r2SCAN+rVV10 gives the (10-1) facet of S2Sb3Te2 (C2/m, monoclinic) an ionization energy of 4.54 eV.

r2SCAN predicts that the (011) surface of Eu2SiS4 (P21/m) has an ionization energy of 2.99 eV.

r2SCAN predicts that the (001) facet of CdCu2S4Si (I-42m, tetragonal) has an ionization energy of 5.11 eV.

r2SCAN predicts that the (11-20) surface of Ba3Cr2S6 (R-3c) has an ionization energy of 3.35 eV.

r2SCAN predicts that the (103) surface of Gd2CuO4 (I4/mmm) has an ionization energy of 5.36 eV.

r2SCAN predicts that the (10-11) facet of As2SrZn2 (P-3m1, trigonal) has an ionization energy of 3.78 eV.

r2SCAN gives the (0001) surface of MnCl2 (P-3m1) an ionization energy of 6.98 eV.

r2SCAN+rVV10 predicts that the (100) facet of HgS3Zn2 (Imm2, orthorhombic) has an ionization energy of 6.14 eV.

r2SCAN gives the (001) surface of CuGa3As2Te2 (P-4m2) an ionization energy of 5.36 eV.

r2SCAN gives the (121) facet of chrysoberyl (beryllium aluminum oxide) an ionization energy of 7.18 eV.

r2SCAN predicts that the (100) facet of AlGaS4Zn (I-4, tetragonal) has an ionization energy of 6.53 eV.

r2SCAN gives the (100) surface of RuSeS (P213) an ionization energy of 5.17 eV.

r2SCAN+rVV10 predicts that the (010) facet of silicon(II) sulfide (SiS) (Cmc21, orthorhombic) has an ionization energy of 5.19 eV.

r2SCAN+rVV10 gives the (11-2) facet of Bi4S9Sb2 (C2/c, monoclinic) an ionization energy of 5.30 eV.

r2SCAN gives the (001) facet of BaGd2O4 (Pnma, orthorhombic) an ionization energy of 4.62 eV.

r2SCAN gives the (30-1) facet of Bi3O28PY12 (C2/m, monoclinic) an ionization energy of 5.52 eV.

r2SCAN predicts that the (101) facet of scheelite-type lead(II) tungstate has an ionization energy of 6.24 eV.

r2SCAN+rVV10 gives the (10-2) facet of Ba2Br6Mg (P21/c, monoclinic) an ionization energy of 7.01 eV.

r2SCAN predicts that the (100) facet of S4Sc2Sr (Pnma, orthorhombic) has an ionization energy of 5.02 eV.

r2SCAN predicts that the (210) facet of Rh2O3(II)-type gallia has an ionization energy of 7.72 eV.

r2SCAN+rVV10 gives the (10-1) surface of SbTe2F6 (P-1) an ionization energy of 7.05 eV.

r2SCAN+rVV10 gives the (110) facet of chalcopyrite GeMgSb2 an ionization energy of 5.05 eV.

r2SCAN+rVV10 predicts that the (112) facet of Al2AsSb (P-4m2, tetragonal) has an ionization energy of 5.27 eV.

r2SCAN+rVV10 predicts that the (001) facet of iron monotelluride (FeTe) (Cmme, orthorhombic) has an ionization energy of 4.58 eV.

r2SCAN gives the (101) facet of Ca2CoGe2O7 (P-421m, tetragonal) an ionization energy of 4.09 eV.

r2SCAN predicts that the (010) surface of MgSe2O5 (Pbcn) has an ionization energy of 6.98 eV.

r2SCAN predicts that the (01-18) facet of Se4Sn3Sr (R-3m, rhombohedral) has an ionization energy of 4.37 eV.

r2SCAN+rVV10 gives the (102) facet of In2P4SnZn (I-42m, tetragonal) an ionization energy of 5.37 eV.

r2SCAN+rVV10 gives the (010) facet of GeRb3Te3 (C2/c, monoclinic) an ionization energy of 3.41 eV.

r2SCAN gives the (100) surface of tetragonal zircon BiVO4 (I41/amd) an ionization energy of 7.67 eV.

r2SCAN predicts that the (001) facet of O10Ra4Zr3 (I4/mmm, tetragonal) has an ionization energy of 3.69 eV.

r2SCAN predicts that the (110) facet of zinc blende cadmium(II) sulfide (F-43m, cubic) has an ionization energy of 6.26 eV. When CdS (phase not stated) is measured, the ionisation energy is 6.7 eV (single crystal, (110) face, 1x1 surface).